Simulation summary

DFT-PBEsol predicts that P at the fcc Cu Σ27(115)[1-10] symmetric tilt grain boundary (Γ = 1/1.00 atoms/nm²) (remark: the same calculation in r2SCAN missed its lab check) has a segregation energy at the preferred site with respect to the substitutional position in bulk Cu (negative = exothermic) of -0.28 eV. DFT-PBEsol predicts that Ga at the Cu/TiN coincidence phase boundary with (111) planes facing each other and N-terminated TiN (A = 0.66 nm² per solute, coincidence lattice of 4:3 surface meshes, azimuthal rotation 30°, TiN strained by -2.4% and -2.4%) (remark: not checked against measurements; an idealized interface, with no sites tried inside the TiN) has a segregation energy at the preferred site with respect to the substitutional position in bulk Cu (negative = exothermic) of 0.00 eV.